First-principles data

## bare Cu(111), reaction SiMe2(NMe2)2 → SiMe2(NMe2)* + NMe2* (SiMe2(NMe2)2 = bis(dimethylamino)dimethylsilane), 0.88 nm² cell, gas at 10 Pa
transition-state theory on r2SCAN+rVV10 results
remark: this method missed its lab check on sticking probabilities; a lower path may exist; crowded by its periodic images; with estimated vibrations
log10 of the prefactor of the reaction from the adsorbed state in s⁻¹ (250 °C): 12.0
log10 of the rate constant of the reaction from the adsorbed state in s⁻¹ (250 °C): -1.0

## methylated amorphous SiO$_2$ with 2.8 Si-CH$_3$/nm² and 1.4 OH/nm² (model of SiOCH), reaction O-H* + Ru(tmm)(CO)3 → O-Ru(CO)3(tmm·H)* (Ru(tmm)(CO)3 = tricarbonyl(trimethylenemethane)ruthenium) at a full inhibitor layer of (dimethylamino)trimethylsilane (bound by SiMe3(NMe2) + H* → SiC3H9* + C2H7N; 0.7 per nm²), 1.45 nm² cell, gas at 10 Pa
transition-state theory on r2SCAN+rVV10 results
remark: not checked against measurements; one patch of a glass that a learned potential made; the slab may have a lower form; with estimated vibrations
log10 of the prefactor of the reaction from the adsorbed state in s⁻¹ (250 °C): 13.1
log10 of the rate constant of the reaction from the adsorbed state in s⁻¹ (250 °C): -4.3

## amorphous Si3N4 with 4.3 NH2 and 4.3 NH per nm², reaction N-H* + MoCl5 → N-MoCl4* + HCl at a full inhibitor layer of 1,2,4-triazole (bound by triazole + NH2* → C2H2N3* + NH3; 3.4 per nm²), 1.16 nm² cell, gas at 10 Pa
transition-state theory on r2SCAN+rVV10 results
remark: not checked against measurements; its edge-sharing tetrahedra may be unusually reactive; one patch of a glass that a learned potential made; the slab has a lower form; with estimated vibrations
log10 of the prefactor of the reaction from the adsorbed state in s⁻¹ (400 °C): 13.2
log10 of the rate constant of the reaction from the adsorbed state in s⁻¹ (400 °C): -9.3

## clean (0001) facet of Ru, reaction [C5H14NSi]* + Hf(OtBu)4 → OtBu* + [C5H14NSi]Hf(OtBu)3* (Hf(OtBu)4 = tetrakis(tert-butoxo)hafnium) at a full inhibitor layer of (dimethylamino)trimethylsilane (bound by SiMe3(NMe2) → SiC5H14N* + ½ H2; 1.9 per nm²), 1.57 nm² cell, gas at 10 Pa
transition-state theory on r2SCAN+rVV10 results
remark: not checked against measurements; a structure isn't fully relaxed; from a constrained structure, not a true saddle; with estimated vibrations
log10 of the prefactor of the reaction from the adsorbed state in s⁻¹ (250 °C): 11.8
log10 of the rate constant of the reaction from the adsorbed state in s⁻¹ (250 °C): -12.5

## clean (110) facet of W, reaction HfCl4 → HfCl3* + Cl* at a full inhibitor layer of benzaldehyde (bound by benzaldehyde → C7H5O* + ½ H2; 2.0 per nm²), 1.48 nm² cell, gas at 10 Pa
transition-state theory on r2SCAN+rVV10 results
remark: not checked against measurements; from a constrained structure, not a true saddle; the inhibitors move aside, over an unknown barrier; with estimated vibrations
log10 of the prefactor of the reaction from the adsorbed state in s⁻¹ (250 °C): 13.1
log10 of the rate constant of the reaction from the adsorbed state in s⁻¹ (250 °C): 12.0

## a-Al$_2$O$_3$ with a surface OH coverage of 7.2 per nm², reaction O-H* + MoF6 → O-MoF5* + HF at a full inhibitor layer of butylphosphonic acid (bound by BuPO3H2 + OH* → PC4H10O3* + H2O; 5.4 per nm²), less one molecule per cell,, 1.11 nm² cell, gas at 10 Pa
transition-state theory on r2SCAN+rVV10 results
remark: not checked against measurements; one patch of a glass that a learned potential made; the reference layer relaxed to a lower form; the slab has a lower form; with estimated vibrations
log10 of the prefactor of the reaction from the adsorbed state in s⁻¹ (400 °C): 9.8
log10 of the rate constant of the reaction from the adsorbed state in s⁻¹ (400 °C): 3.3

## a-HfO$_2$ with a surface OH coverage of 6.7 per nm², reaction O-[C3H9Si]* + HfI4 → O-HfI3* + [C3H9Si]I at a full inhibitor layer of (dimethylamino)trimethylsilane (bound by SiMe3(NMe2) + H* → SiC3H9* + C2H7N; 2.5 per nm²), less one molecule per cell,, 1.19 nm² cell, gas at 10 Pa
transition-state theory on r2SCAN+rVV10 results
remark: not checked against measurements; one patch of a glass that a learned potential made; with estimated vibrations
log10 of the prefactor of the reaction from the adsorbed state in s⁻¹ (250 °C): 13.1
log10 of the rate constant of the reaction from the adsorbed state in s⁻¹ (250 °C): -1.3

## bare (100) face of TiN, reaction Mo(cht)(CO)3 → MoC10H8O3* (in which its C bonds to the surface's N; Mo(cht)(CO)3 = tricarbonyl(cycloheptatriene)molybdenum), 1.16 nm² cell, gas at 10 Pa
transition-state theory on r2SCAN+rVV10 results
remark: this method missed its lab check on sticking probabilities; the adsorbed molecule has a nearly broken bond; with estimated vibrations
log10 of the prefactor of the reaction from the adsorbed state in s⁻¹ (250 °C): 12.5
log10 of the rate constant of the reaction from the adsorbed state in s⁻¹ (250 °C): 0.2

## clean (110) facet of Mo, reaction [C4H9S]* + SiH3(NiPr2) → NiPr2* + [C4H9S]SiH3 (SiH3(NiPr2) = (diisopropylamino)silane) at a full inhibitor layer of butanethiol (bound by BuSH → C4H9S* + ½ H2; 5.9 per nm²), 1.54 nm² cell, gas at 10 Pa
transition-state theory on r2SCAN+rVV10 results
remark: not checked against measurements; from a constrained structure, not a true saddle; with estimated vibrations
log10 of the prefactor of the reaction from the adsorbed state in s⁻¹ (250 °C): 12.0
log10 of the rate constant of the reaction from the adsorbed state in s⁻¹ (250 °C): -58.9